GaN (gallium(III) nitride), Ni at the Ga position, charge 0, spin 3/2, about C3v symmetry, nucleus: Ga with 4 N at 1.95 Å, 5.18 Å from the atom with the most spin; PBEsol on HSE06 geometries; ⁶⁹Ga nuclear quadrupole coupling eQV_zz/h 1.31 MHz; local spin population from Voronoi analysis -0.001 electrons